At the r2SCAN on r2SCAN+rVV10 geometries level, a Cl atom (no bond to the surface; accepting 3 H bonds from O; one of 2 alike) of reacted SiH2Cl2 (split into SiH2 (on O) and 2 × Cl (with no bond to the surface)) on hydroxylated MgO(111) (13.1 bridging OH/nm²) (coverage 1.09 per nm²) (remark: other products may be lower) shows a ground-state partial charge on Cl from Bader analysis of -0.71 e, a final-state Bader charge of Cl, including the core-hole charge of 0.06 e and a Bader electrons gained by the adsorbate upon core-hole creation (overestimates the charge transfer) of 0.20.
At the LAK on r2SCAN geometries level, an O atom (bonded to 4 In at 2.15 to 2.58 Å) in amorphous In-Ga-O with In:Ga = 2:1 (defect-free, quenched sample 6) (remark: such values missed their lab check; a learned potential made the glass) shows a ¹⁷O quadrupolar coupling constant C_Q of 3.41 MHz.
At the r2SCAN + T-matrix and Boltzmann transport level, a bismuth-on-silicon substitution in β-Si₃N₄ (charge -1, Bi relaxed off the site, like an interstitial beside a vacancy, no free-carrier scattering, 1e20 defects/cm³, averaged over directions) (remark: this method missed its lab check on dopants that give free carriers; the defect's scattering is probably a little low; this method makes the pure crystal's conductivity far too high) shows a lattice thermal conductivity κL at 300 K including only the force-constant perturbation of the defect of 87.6 W m-1 K-1.
According to LAK ΔSCF on r2SCAN geometries, a metal with a share of the trapped electrons at an O vacancy (charge 0) in amorphous In-Ga-O with In:Ga = 1:2 (remark: not checked against measurements; a learned potential made the glass; some sites may ionize in a larger cell; some sites include a lasting rearrangement of the glass) has an In 3d BE shift vs. the defect-free film's In mean (average of the 5 sites with 5 O as bonded neighbors) of -0.33 eV.